First-principles data

Al4CuRu (P4/mmm), +2% biaxial strain in the (001) plane; r²SCAN; ε_⊥ (normal to the (001) plane): -0.840 %
cooperite (platinous sulfide), +2% biaxial strain in the (001) plane; GGA-PBEsol; ε_⊥ (normal to the (001) plane): -1.659 %
tetragonal perovskite monostrontium ruthenate (I4/mcm), -1% biaxial strain in the (001) plane; r²SCAN; ε_⊥ (normal to the (001) plane): 0.830 %
FeMnMo4B4 (P4/m), +1% biaxial strain in the (001) plane; GGA-PBEsol; ε_⊥ (normal to the (001) plane): -0.818 %
Cu3Ba2LuO6 (P4/mmm), -0.8% biaxial strain in the (001) plane; r²SCAN; ε_⊥ (normal to the (001) plane): 0.696 %
Si3C (P-4m2), +2.4% biaxial strain in the (001) plane; r²SCAN; ε_⊥ (normal to the (001) plane): -1.512 %
VHfO4 (P-421m), +1% biaxial strain in the (001) plane; GGA-PBEsol; ε_⊥ (normal to the (001) plane): -0.646 %
TaRuSr2O6 (P4/mmm), +1.6% biaxial strain in the (001) plane; r²SCAN; ε_⊥ (normal to the (001) plane): -0.656 %
Cu3MnNi4 (I4/mmm), +0.5% biaxial strain in the (001) plane; GGA-PBE; ε_⊥ (normal to the (001) plane): -0.717 %
NbTi4N5 (I4/m), +1.5% biaxial strain in the (001) plane; r²SCAN; ε_⊥ (normal to the (001) plane): -0.687 %
V2ErYO8 (I-4), +1.5% biaxial strain in the (001) plane; GGA-PBEsol; ε_⊥ (normal to the (001) plane): -1.333 %
ordered Ni3Ga0.5Al0.5 (P4/mmm), +3% biaxial strain in the (001) plane; GGA-PBEsol; ε_⊥ (normal to the (001) plane): -4.058 %
NaC (I41/acd), +0.75% biaxial strain in the (001) plane; GGA-PBE; ε_⊥ (normal to the (001) plane): -0.423 %
MoW2Ge3Si3 (I4mm), -2% biaxial strain in the (001) plane; r²SCAN; ε_⊥ (normal to the (001) plane): 0.883 %
NiCo4Hf5 (P4/mmm), +2% biaxial strain in the (001) plane; GGA-PBEsol; ε_⊥ (normal to the (001) plane): -1.889 %
In5As3Sb2 (I-4m2), -0.8% biaxial strain in the (001) plane; GGA-PBEsol; ε_⊥ (normal to the (001) plane): 0.898 %